Computed values

Calculations on Ge2Sb2S5 (space group Cm, monoclinic) with r²SCAN yield an energy of formation of -0.20 eV per atom. Calculations on a Bi atom occupying a Si lattice site (BiSi) (next to 3 Ge, 3 Mo, 2 Si and 2 W) in WMo3Ge4Si4 (space group P4mm, tetragonal) (on 1 of 8 sublattice sites) with PET-OMAD-S (machine-learned potential) yield a substitution energy of 3.31 eV. With PBEsol, we obtain for the scandium aluminum gallium oxide Sc2AlGaO6 (space group R3, rhombohedral) a mean electron mass of 0.70 electron masses. With PBEsol, we obtain for RhPbBi intermetallic (space group Ima2, orthorhombic) an energy of formation of -0.11 eV per atom. Calculations on a thin (110)-oriented layer of lead tin telluride PbSnTe2 (~10 Å thick ({100} of the parent cubic lattice), outermost Sn replaced by Zn) with PBEsol yield a mean distance to the nearest neighbour of 3.026 Å, a height between the outermost atoms of 6.373 Å and a distance from a replaced site to the nearest atom of the rest of the film of 2.740 Å. With PET-OMat-S (machine-learned potential), we obtain for the (001) face of sodium lithium nickel oxide Na2LiNi3O6 (space group P-1, triclinic) (18.6 Å thick film) a surface energy of 0.57 J/m². With PBE, we obtain for the (11-20) face of gallium aluminum antimonide GaAlSb2 (space group R3m, rhombohedral) (4.4 Å thick film) a mean distance to the nearest neighbour of 2.643 Å, a distance between the film's outermost nuclei of 2.795 Å and a shortest distance between two atoms of 2.640 Å. With SevenNet-l3i5 (machine-learned potential), we obtain for GeSiO4 (space group P21/c, monoclinic) an energy of formation of -2.09 eV per atom. Calculations on In2Ga2SSe3 (space group P3m1, trigonal) with PW91 (remark: doubtful: it includes the strain energy of another functional's geometry) yield an energy of formation of -0.54 eV per atom. Calculations on the (110) surface of MoSi2-type Hf2Cu (space group I4/mmm) (4.4 Å film) with LDA yield a surface energy of 2.12 J/m². With PBEsol, we obtain for a neutral missing S atom (VS) (site 1 of 2) in Cd3S2Se (space group P3m1, trigonal) (54 atoms/cell) a theoretical widest gap near the Fermi level of 1.016 eV and a theoretical gap between filled and empty levels of 1.016 eV. With r²SCAN, we obtain for a vanadium atom occupying a Hf lattice site in HfTi3 intermetallic (space group P4/mmm, tetragonal) (on 1 of 8 sublattice sites) a density of states within about 0.4 eV of the Fermi level of 1.481 states/eV per atom. With PBEsol, we obtain for the hafnium iridium platinum silicide Hf2IrPtSi2 (space group Pmc21, orthorhombic) a lattice constant a of 3.877 Å, a lattice constant b of 7.434 Å and a lattice constant c of 6.492 Å. With PET-MAD-S 1.6 (machine-learned potential), we obtain for a neutral missing Sn atom (VSn) (site 1 of 2) in Ag11CuSn4 intermetallic (space group Fmm2, orthorhombic) (32-atom supercell, elemental reference states) a defect formation energy of 1.02 eV. Calculations on WSBr (space group F-43m, cubic) with PBE (remark: doubtful) yield a hole mass (harmonic mean over directions) of 3.761 m_e. Calculations on the hexagonal La2O3 (0001) surface (space group P-3m1, trigonal) (18.1 Å thick film) with PBEsol yield an electron affinity of 1.61 eV. In experiments on La2O3 (P-3m1), the electron affinity is 1.9 eV. With HSE06@PBE, we obtain for a 2D sheet of tungsten molybdenum oxide WMoO6 (space group Pm, monoclinic) (1-layer slab) (remark: doubtful) an ionization potential of 9.31 eV. Calculations on the Ga2AlNAs2 (010) surface (space group Imm2, orthorhombic) (3.8 Å thick film) with MACE-MPA-0 (machine-learned potential) yield a surface energy of 0.44 J/m². Calculations on the (0001) surface of InGaO3 (space group R-3) (14.1 Å film) with PBEsol yield an ionization potential of 6.21 eV. With PBE, we obtain for In2BPSb2 (space group P3m1, trigonal) a lattice constant a of 4.187 Å, a lattice constant c of 10.60 Å, a density of 5.312 g/cm³, a mean distance to the nearest neighbour of 2.458 Å and a shortest distance between two atoms of 2.282 Å. Calculations on a neutral missing Ge atom (VGe) in Ge3As4 (space group P-43m, cubic) (28-atom simulation cell, Ge-rich chemical potentials) with PBE yield a defect formation energy of 0.63 eV. With PBEsol, we obtain for WRu3 intermetallic (space group P63/mmc, hexagonal) an energy of formation of -0.06 eV per atom. Calculations on the InGaSbAs (11-20) surface (space group P3m1, trigonal) (6.6 Å thick film) with PBE yield a mean distance to the nearest neighbour of 2.575 Å, a distance between the film's outermost nuclei of 4.899 Å and a shortest distance between two atoms of 2.453 Å. With BLYP, we obtain for the (100) face of cobalt boride CoB (space group Pnma, orthorhombic) (12.9 Å thick film) a work function of 4.16 eV. Calculations on the (11-20) face of tantalum phosphide TaP (space group P-6m2, hexagonal) (16.4 Å thick film) with PBEsol yield a work function of 4.24 eV. With PBE, we obtain for Ga substituting for Si (next to 4 C) in Si2CGe (space group P3m1) (25% Ga) a density of states within about 0.4 eV of the Fermi level of 0.139 states/eV per atom. With PET-OMAD-S (machine-learned potential), we obtain for a neutral Al-on-Hf antisite defect (AlHf) in hafnium zirconium aluminum carbide HfZr2AlC4 (space group Pmmm, orthorhombic) (32-atom supercell, elemental reference states) a defect formation energy of 3.90 eV. Calculations on Si substituting for As in Na3AsS4 (space group I-43m) (1 in 4) with PW91 (remark: doubtful: it includes the strain energy of another functional's geometry) yield a substitution energy of -0.99 eV. With PBEsol, we obtain for a Sc atom occupying a Zr lattice site (ScZr) in ZrMo2 intermetallic (space group I41/amd, tetragonal) (doped with 25% scandium and biaxially strained by -0.8% in the (001) plane) a density of states within about 0.4 eV of the Fermi level of 0.694 states/eV per atom. With r²SCAN, we obtain for the (100) face of zirconium titanium oxide ZrTiO4 (space group Pmma, orthorhombic) (3.9 Å thick film) an ionization potential of 7.41 eV. Calculations on the (11-20) surface of SnGeSeTe (space group R3m) (6.3 Å film) with HSE03 yield a theoretical band gap of 0.55 eV. Calculations on the (10-10) surface of MgSiP2 (space group R-3m) (5.1 Å film) with PBE (remark: doubtful) yield a density of states within about 0.2 eV of the Fermi level of 0.257 states/eV per atom.